Simulation summary

We ran r2SCAN on BaPd2Ge2 in I4/mmm and found that its formation energy is -0.69 eV per atom. When CmAtBr2 in C2/m is calculated with r2SCAN+rVV10, the formation energy is -1.75 eV per atom. When Mg₂NiRh in Fm3̄m, no. 225 is calculated with r2SCAN, the formation energy is -0.32 eV per atom. When Y₂PdAl₈ in P4/mmm, no. 123 is calculated with r2SCAN, the formation energy is -0.51 eV per atom.